At the rev-vdW-DF2 level, the sublimation Ga2(C7H10F6NO2)2(Me)4(s) → Ga2(C7H10F6NO2)2(Me)4(g) (C7H10F6NO2 has SMILES COCCNCC([O-])(C(F)(F)F)C(F)(F)F) (molecular crystal, space group P21/c, Z = 2 in the primitive cell, hypothetical structure based on the In analogue) (remark: this method missed its lab check on differences between like compounds; the molecule's bonds changed as the crystal relaxed, so its structure may be wrong; the molecule's bonding changes as it leaves the crystal; this functional's sublimation energies depend on the pseudopotentials) shows a Δ_subH at 298 K of 166.2 kJ mol⁻¹.
At the rev-vdW-DF2 level, the sublimation 1/2 Mn2(C4H14NSi2)4(s) → MnC8H28N2Si4(g) (C4H14NSi2 has SMILES C[SiH](C)[N-][SiH](C)C) (molecular crystal, space group P-1, Z = 1 in the primitive cell) (remark: this method missed its lab check on differences between like compounds; the crystal's bond lengths may be wrong, to judge by measurements; this functional's sublimation energies depend on the pseudopotentials) shows a Δ_subH at 298 K of 177.2 kJ mol⁻¹.
According to r2SCAN+rVV10//rev-vdW-DF2, solid Pt(C8H5F3NO)2 (C8H5F3NO has SMILES [O-]C(=Cc1ccccn1)C(F)(F)F) (molecular crystal in the P-1 structure, primitive cell of 2 formula units) (remark: the same calculation in rev-vdW-DF2 missed its lab check on differences between like compounds) has a Δ_subH at 298 K of 158.6 kJ mol⁻¹.
According to PBE0-D4//rev-vdW-DF2, solid Mo(dmamp)2(NtBu)2 (molecular crystal, space group P-1, Z = 2 in the primitive cell, hypothetical structure based on the W analogue) (remark: the same calculation in rev-vdW-DF2 missed its lab check on differences between like compounds) has a Δ_subH at 298 K of 101.0 kJ mol⁻¹.
At the r2SCAN-D4//rev-vdW-DF2 level, crystalline FeRu2(CO)12 (molecular crystal, space group Aea2, 4 formula units per primitive cell) (remark: the same calculation in rev-vdW-DF2 missed its lab check on differences between like compounds) shows a Δ_subH at 298 K of 101.4 kJ mol⁻¹.
At the r2SCAN+rVV10//rev-vdW-DF2 level, solid Pd(C8H8F6NO2)2 (C8H8F6NO2 has SMILES COCCN=C(C=C([O-])C(F)(F)F)C(F)(F)F) (molecular crystal, SG P-1, 2 f.u./primitive cell, disordered structure treated as ordered) (remark: the same calculation in rev-vdW-DF2 missed its lab check on differences between like compounds) shows a Δ_subH at 298 K of 160.1 kJ mol⁻¹.
According to r2SCAN-D4//rev-vdW-DF2, solid Lu(C2H12B2N)3(thf) (C2H12B2N has SMILES [BH3-][N+]([BH3-])(C)C) (molecular crystal, space group P21/c, 4 formula units per primitive cell) (remark: the same calculation in rev-vdW-DF2 missed its lab check on differences between like compounds) has a Δ_subH at 298 K of 129.0 kJ mol⁻¹.
At the PBE0-D4//rev-vdW-DF2 level, solid Ti(C4H12AsClN2)(NMe2)Cl3 (C4H12AsClN2 has SMILES CN(C)[As](Cl)N(C)C) (molecular crystal in the P21/c structure, primitive cell of 4 formula units) (remark: the same calculation in rev-vdW-DF2 missed its lab check on differences between like compounds) shows a Δ_subH at 298 K of 112.0 kJ mol⁻¹.